First-principles data

We ran DFT (PBE) on PtNiGeSi (1 0 0) (P2₁) (4.9 Å thick film) and found that its density of states within about 0.2 eV of the Fermi level is 0.359 states/eV per atom.
When MnCo (11-20) (P-6m2) (7.3 Å thick film) is calculated with r2SCAN meta-GGA (remark: doubtful), the density of states within about 0.2 eV of the Fermi level is 1.871 states/eV per atom.
When Hf₂S₂SeTe (Pm) is calculated with rev-vdW-DF2 (remark: doubtful), the density of states within about 0.2 eV of the Fermi level is 0.092 states/eV per atom.
When 1H-CaAlSi (11-20) (P-6m2) (12.6 Å thick film) is calculated with DFT (PBEsol), the density of states within about 0.2 eV of the Fermi level is 0.412 states/eV per atom.
We ran WC on the (001) surface of TiIrSi2 (P21/m) (6.0 Å film) and found that its density of states within about 0.2 eV of the Fermi level is 0.837 states/eV per atom.
We ran r2SCAN meta-GGA on the (0001) surface of Pt3In2 (P63/mmc) (13.7 Å film) (remark: doubtful) and found that its density of states within about 0.2 eV of the Fermi level is 0.369 states/eV per atom.
When L11 PtCu (10-10) (R-3m) (3.9 Å thick film) is calculated with DFT-LDA, the density of states within about 0.2 eV of the Fermi level is 0.820 states/eV per atom.
When Fe₃Ni₂ (0001) (R-3m) (8.1 Å thick film) is calculated with vdW-DF2, the density of states within about 0.2 eV of the Fermi level is 1.162 states/eV per atom, the spin polarisation near the Fermi level is -70.86 % and the largest spin moment on one atom is 3.108 μB.
When LuAl3 (P63/mmc) is calculated with DFT-LDA, the density of states within about 0.2 eV of the Fermi level is 0.423 states/eV per atom.
When FeGa (1 1 0) (Pm-3m) (10.2 Å thick film) is calculated with DFT (PBEsol), the density of states within about 0.2 eV of the Fermi level is 0.971 states/eV per atom, the spin polarisation near the Fermi level is -46.26 % and the largest spin moment on one atom is 1.935 μB.
We ran PBE+SOC on a film with its surfaces parallel to the (110) planes of RuZr (thickness ≈ 11 Å) and found that its density of states within about 0.2 eV of the Fermi level is 0.676 states/eV per atom.
We ran r2SCAN meta-GGA on AlWRu (P3m1) and found that its density of states within about 0.2 eV of the Fermi level is 0.718 states/eV per atom and its mean Fermi velocity is 4.077 10⁵ m/s.
When a nanosheet of NbWS₂Te₂ (Cm) (2 ML) is calculated with r²SCAN+rVV10, the density of states within about 0.2 eV of the Fermi level is 0.586 states/eV per atom.
We ran DFT (PBEsol) on Ta₂B (0 0 1) (Pbcn) (5.6 Å thick film) and found that its density of states within about 0.2 eV of the Fermi level is 0.860 states/eV per atom.
When the (110) surface of B2 NiAl (Pm-3m) (10.1 Å film) is calculated with DFT (PBEsol), the density of states within about 0.2 eV of the Fermi level is 0.507 states/eV per atom.
When the (001) surface of Pt2Ni3Cu (P2/m) (12.5 Å film) is calculated with DFT-LDA, the density of states within about 0.2 eV of the Fermi level is 1.772 states/eV per atom.